Calculated properties

CdO (Fm-3m), (110) surface, 5.0 Å film by DFT-PBEsol => γ_surf 1.42 J/m2 [expt.: CdO (Fm-3m): mean surface energy 0.5 J/m² (rough surface enthalpy from heat of dissolution of powder, heat of solution calorimetry)]
NbLaBa2O6(010) slab (C2/m, No. 12), film 12.1 angstroms in thickness by DFT-PBEsol => γ_surf 1.01 J/m2
PbAs2O6(11-20) slab (P-31m, No. 162), film 7.5 angstroms in thickness by RPBE (remark: doubtful: it includes the strain energy of another functional's geometry) => γ_surf 0.40 J/m2
ferroelectric orthorhombic hafnium oxide(100) slab, film 10.4 angstroms in thickness by RPBE (remark: doubtful: it includes the strain energy of another functional's geometry) => γ_surf 0.82 J/m2
Sn3CGe2 (P3m1), (11-20) surface, 8.3 Å film by DFT-r2SCAN => γ_surf 0.62 J/m2
SnAg2BaS4(001) slab (I222, No. 23), film 8.3 angstroms in thickness by MACE-MPA-0 (machine-learned potential) => γ_surf 0.23 J/m2
Mo3Nb2(100) slab (C2/m, No. 12), film 19.4 angstroms in thickness by DFT-r2SCAN => γ_surf 3.09 J/m2
orthorhombic zinc chloride(010) slab, film 7.8 angstroms in thickness by MACE-MPA-0 (machine-learned potential) => γ_surf 0.18 J/m2